First-principles data

| crystal | space group | case | method | remark | result |
|---|---|---|---|---|---|
| NbRuIr2 | P4/mmm, no. 123 | Ag at the Ir position (Ag(Ir)), 1 in every 16 substituted | DFT (r2SCAN) | - | DOS within ~0.4 eV of EF 0.649 states/eV per atom |
| Th3Pt4 | R-3, no. 148 | neutral Pt vacancy defect (Vac(Pt)) (site 3 of 3), Th-rich limit, 28-atom supercell | MS-PBEl | doubtful: it includes the strain energy of another functional's geometry | defect formation enthalpy ΔHf 0.4 eV |
| SnHgS2 | P-3m1 | (11-20) surface, 7.3 Å film | DFT (r2SCAN) | - | EA 4.0 eV |
| MoIr2(100) surface | Pnma, no. 62 | 7.1 Å slab | hybrid DFT (HSE06) | - | DOS within ~0.2 eV of EF 0.767 states/eV per atom |
| Ru2CoAl3(101) surface | P4/mmm, no. 123 | 11.1 Å slab | DFT (PBEsol) | - | DOS within ~0.2 eV of EF 0.755 states/eV per atom |
| MgScS2(11-20) surface | R-3m, no. 166 | 3.6 Å slab | mBEEF | - | workfunction 2.9 eV |
| Cr2GaSe4 | Fd-3m, no. 227 | neutral Ar interstitial (Ar(i)), 28-atom supercell | DFT (r2SCAN) | - | largest host-atom relaxation distance 1.708 Å |
| AlB2-type ZrB2 | - | Ce at the Zr position (Ce(Zr)), 1 in every 8 substituted | hybrid DFT (HSE06) | - | DOS within ~0.4 eV of EF 0.143 states/eV per atom |
| W2Mo2Co(010) surface | Cm, no. 8 | 7.8 Å slab | PBEsol+DMFT | - | largest paramagnetic-state d-shell local moment at long times 0.876 μ_B; largest instantaneous d-electron local moment 1.823 μ_B; ratio of the quasiparticle effective mass to the band mass 1.659 |
| NbW3Ni4Ge4 | Pm, no. 6 | - | DFT-LDA | doubtful: it includes the strain energy of another functional's geometry | E_f -0.2 eV/atom |
| Ba3Sc2TaO9 | P-3m1, no. 164 | neutral Sc vacancy defect (Vac(Sc)), pure-element reservoirs, 30-atom supercell | WC | doubtful: it includes the strain energy of another functional's geometry | defect formation enthalpy ΔHf 14.6 eV |
| bcc Na | - | - | DFT (PBEsol) | doubtful | DOS within ~0.4 eV of EF 0.528 states/eV per atom |